Computed values

InAu7O4 (C2/m)
functional: PBE
remark: doubtful
hole mass (harmonic mean over directions): 1.028 m_e